First-principles data

## ScInW2N6 (Pm), biaxial ε∥ = -2%, (100) plane
HSEsol results
frequency of the lowest Γ-point optical mode (negative values denote imaginary frequencies): 58.09 1/cm

## Mo2P3 (P-6m2), biaxial ε∥ = +0.75%, (0001) plane
HISS results
frequency of the lowest Γ-point optical mode (negative values denote imaginary frequencies): 156.2 1/cm

## CaAg2SiS4 (I222)
PET-MAD-S 1.6+D3(BJ) (machine-learned potential) results
frequency of the lowest Γ-point optical mode (negative values denote imaginary frequencies): 53.04 1/cm

## In3GaAl2N6 (P3m1), +1.2% biaxial strain in the (0001) plane
PBEsol results
frequency of the lowest Γ-point optical mode (negative values denote imaginary frequencies): 54.86 1/cm

## LiAgB2S4 (I-4)
HSE06 results
frequency of the lowest Γ-point optical mode (negative values denote imaginary frequencies): 88.20 1/cm

## SnGe2C (R3m)
HSE06 results
frequency of the lowest Γ-point optical mode (negative values denote imaginary frequencies): 79.53 1/cm

## L12 TiAl3 (Pm-3m), +1% uniaxial strain along [110]
MEAM (force field) results
frequency of the lowest Γ-point optical mode (negative values denote imaginary frequencies): 218.1 1/cm

## RbZnAs (P-6m2)
LDA results
frequency of the lowest Γ-point optical mode (negative values denote imaginary frequencies): 84.58 1/cm